DFT results

compound & space group & functional & remark & harmonic mean of the directional hole effective masses [m_0] \\
\hline
MnC2N2SeS & Cm & rVV10 & not the ground state; doubtful & 3.551 \\
Cs4Cu3AgPo4 & I-42m & r2SCAN meta-GGA & doubtful & 0.487 \\